Calculated properties

With G0W0@r2SCAN, we obtain for Sc$_{2}$BiSe (R$\bar{3}$m) a τ$_{e}$ at 2 eV (G₀W₀) of 2.34 fs, a G0W0 electron inelastic scattering length at 2 eV of 0.6 nm, a G0W0 electron inelastic scattering length at 5 eV of 0.7 nm, a hot-hole lifetime at 2 eV (G0W0) of 8.6 fs and a hot-hole inelastic mean free path λ$_{h}$ at 2 eV from one-shot GW of 4.8 nm.
With G0W0@r2SCAN, we obtain for TaPt (P4/mmm) a τ$_{e}$ at 2 eV (G₀W₀) of 8.1 fs, a G0W0 electron inelastic scattering length at 2 eV of 5.4 nm, a G0W0 electron inelastic scattering length at 5 eV of 1.2 nm, a hot-hole lifetime at 2 eV (G0W0) of 6.9 fs and a hot-hole inelastic mean free path λ$_{h}$ at 2 eV from one-shot GW of 4.2 nm.
Calculations on Nb$_{2}$Co$_{3}$Ge (P6$_{3}$/mmc) with G0W0@r2SCAN yield a τ$_{e}$ at 2 eV (G₀W₀) of 4.3 fs, a G0W0 electron inelastic scattering length at 2 eV of 1.5 nm, a G0W0 electron inelastic scattering length at 5 eV of 0.6 nm, a hot-hole lifetime at 2 eV (G0W0) of 4.4 fs and a hot-hole inelastic mean free path λ$_{h}$ at 2 eV from one-shot GW of 0.7 nm.
Calculations on Sr2Ru3Ga (R-3m) (start: r²SCAN) with G0W0@r2SCAN yield a τ$_{e}$ at 2 eV (G₀W₀) of 5.0 fs, a G0W0 electron inelastic scattering length at 2 eV of 2.5 nm, a hot-hole lifetime at 2 eV (G0W0) of 2.6 fs, a hot-hole inelastic mean free path λ$_{h}$ at 2 eV from one-shot GW of 0.7 nm, a G0W0 electron inelastic scattering length at 5 eV of 0.7 nm and a ratio of majority-spin to minority-spin electron inelastic mean free paths at 2 eV (G0W0) of 2.0.
Calculations on VWNi6 (Pmm2) with G0W0@r2SCAN yield a τ$_{e}$ at 2 eV (G₀W₀) of 4.5 fs, a G0W0 electron inelastic scattering length at 2 eV of 1.3 nm, a G0W0 electron inelastic scattering length at 5 eV of 1.1 nm, a hot-hole lifetime at 2 eV (G0W0) of 3.7 fs and a hot-hole inelastic mean free path λ$_{h}$ at 2 eV from one-shot GW of 0.5 nm.
With G0W0@r2SCAN, we obtain for HfTi$_{2}$Sb (P4$_{2}$/mmc) (start: r²SCAN) a τ$_{e}$ at 2 eV (G₀W₀) of 3.9 fs, a G0W0 electron inelastic scattering length at 2 eV of 1.1 nm, a hot-hole lifetime at 2 eV (G0W0) of 2.3 fs, a hot-hole inelastic mean free path λ$_{h}$ at 2 eV from one-shot GW of 0.6 nm and a G0W0 electron inelastic scattering length at 5 eV of 0.4 nm.
Calculations on HfZrSb (P4/nmm) (start: r²SCAN) with G0W0@r2SCAN yield a τ$_{e}$ at 2 eV (G₀W₀) of 6.9 fs, a G0W0 electron inelastic scattering length at 2 eV of 2.6 nm, a hot-hole lifetime at 2 eV (G0W0) of 4.6 fs, a hot-hole inelastic mean free path λ$_{h}$ at 2 eV from one-shot GW of 1.1 nm and a G0W0 electron inelastic scattering length at 5 eV of 0.6 nm.
With G0W0@r2SCAN, we obtain for Sc$_{5}$As$_{4}$Te (Immm) a τ$_{e}$ at 2 eV (G₀W₀) of 5.2 fs, a G0W0 electron inelastic scattering length at 2 eV of 1.0 nm, a G0W0 electron inelastic scattering length at 5 eV of 0.8 nm, a hot-hole lifetime at 2 eV (G0W0) of 17.4 fs and a hot-hole inelastic mean free path λ$_{h}$ at 2 eV from one-shot GW of 6.2 nm.
With G0W0@r2SCAN, we obtain for ZnTi$_{4}$N$_{3}$ (P6$_{3}$/mmc) a τ$_{e}$ at 2 eV (G₀W₀) of 4.1 fs, a G0W0 electron inelastic scattering length at 2 eV of 0.8 nm, a G0W0 electron inelastic scattering length at 5 eV of 0.2 nm, a hot-hole lifetime at 2 eV (G0W0) of 3.3 fs and a hot-hole inelastic mean free path λ$_{h}$ at 2 eV from one-shot GW of 1.3 nm.
Calculations on Ti2CN (R-3m) with G0W0@r2SCAN yield a τ$_{e}$ at 2 eV (G₀W₀) of 6.2 fs, a G0W0 electron inelastic scattering length at 2 eV of 2.0 nm, a G0W0 electron inelastic scattering length at 5 eV of 0.6 nm, a hot-hole lifetime at 2 eV (G0W0) of 13.3 fs and a hot-hole inelastic mean free path λ$_{h}$ at 2 eV from one-shot GW of 7.7 nm.
Calculations on Sc$_{2}$Co$_{3}$Si (P6$_{3}$/mmc) with G0W0@r2SCAN yield a τ$_{e}$ at 2 eV (G₀W₀) of 4.3 fs, a G0W0 electron inelastic scattering length at 2 eV of 1.0 nm, a G0W0 electron inelastic scattering length at 5 eV of 0.3 nm, a hot-hole lifetime at 2 eV (G0W0) of 4.3 fs and a hot-hole inelastic mean free path λ$_{h}$ at 2 eV from one-shot GW of 0.46 nm.
With G0W0@r2SCAN, we obtain for Sc$_{3}$ZrN$_{4}$ (Cmmm) a τ$_{e}$ at 2 eV (G₀W₀) of 6.5 fs, a G0W0 electron inelastic scattering length at 2 eV of 4.8 nm and a G0W0 electron inelastic scattering length at 5 eV of 1.0 nm.